Computed values

Ba3MgTiWO9 (P63mc) was studied in r2SCAN shifted to the HSE06 gap, where its onset of direct absorption at 1 per μm equals 4.59 eV, its theoretical onset above band gap equals 0.25 eV, its onset of direct absorption at 10 per μm equals 5.00 eV, its direct absorption at 589 nm equals 0.00 per μm and its efficiency of an ideal solar cell 0.5 μm thick by direct absorption equals 0.0 %. Mg₃TcH₇ (P6₃/mmc) was studied in DFT (r2SCAN), where its electrons per atom (filled shells, Tc 4d) equals 7.0, its band centre from the valence band top (filled shells, Tc 4d) equals -1.30 eV, its electrons per atom (filled shells, H 1s) equals 1.4 and its band centre from the valence band top (filled shells, H 1s) equals -3.79 eV. Within r2SCAN+rVV10, Ba₃Au₄Bi₂ (C2/m) is found to have a volume of 30.8 Å³ per atom. Within r2SCAN+rVV10, SrBiAs (P21/m) is found to have a bulk modulus of 38 GPa. BaTi₄N₆ (Cmcm) was studied in DFT (r2SCAN), where its formation energy equals -1.50 eV per atom. Within DFT (r2SCAN), Nb₃Mn (Cmcm) is found to have a plasma frequency of 3.99 eV, a rms Fermi velocity of 3.45 ×10⁵ m/s, a resistivity times mean free path of 11.6 ×10⁻¹⁶ Ω m², a lowest plasma frequency of 3.29 eV, a highest plasma frequency of 4.82 eV and a resistivity times mean free path along best axis of 7.96 ×10⁻¹⁶ Ω m². Within DFT (r2SCAN), In₃Ta₃O₆(BO₃)₂ (P6̄2m) is found to have an electron density of states mass of 0.70 m_e, an effective density of conduction states at 300 K of 1.5e+19 per cm³, a distance to the next conduction band of 0.37 eV, a hole mass of 1.1 m_e, a hole density of states mass of 1.6 m_e and an effective density of valence states at 300 K of 4.8e+19 per cm³. Within DFT (r2SCAN), KBa₂Zn₃F₁₂ (R3̄m) is found to have a site moments (Zn) of 0.12 μB. Within r2SCAN shifted to the HSE06 gap, PbUO₄ (C2/c) is found to have a refractive index at long wavelengths of 2.20, an electronic permittivity of 4.85, a refractive index at 589 nm of 2.28, a birefringence at long wavelengths of 0.156, a birefringence at 589 nm of 0.163 and a Abbe number of 22. Within GW (G0W0 from HSE06), AgZn₂GaSe₄ (Pm) is found to have a quasiparticle weight at valence top of 0.77 and a quasiparticle weight at conduction bottom of 0.80. Within DFT (r2SCAN), PuSbO₄(OH)₂ (P1̄) is found to have a net magnetic moment of 0.30 μB per atom. ScFe₂Ge₂ (Pbcm) was studied in r2SCAN with spin–orbit coupling, where its magnetic anisotropy constant equals 0.049 MJ/m³ and its magnetic anisotropy energy equals 0.011 meV per magnetic atom. CoPd₂Se₄ (Imma) was studied in DFT (r2SCAN), where its field gradient Vzz (Co) equals -2.19 ×10²¹ V/m², its field gradient's asymmetry (Co) equals 0.68, its quadrupole coupling size (Co) equals 22.2 MHz and its highest NQR line (Co) equals 4.53 MHz. Within DFT (r2SCAN), Sc₃Rh₄Ge (P4/mmm) is found to have a bulk modulus of 166 GPa. C₃H₁₀CdNO₇P (Cc) was studied in r2SCAN+rVV10, where its distance to the next valence band equals 0.00 eV. Within DFT (r2SCAN), Nb₂Cr₃Al (R3̄m) is found to have a quadrupole coupling size (Cr) of 9.64 MHz, a highest NQR line (Cr) of 4.82 MHz, a field gradient Vzz (Al) of -1.67 ×10²¹ V/m², a field gradient's asymmetry (Al) of 0.00, a quadrupole coupling size (Al) of 5.90 MHz and a highest NQR line (Al) of 1.77 MHz.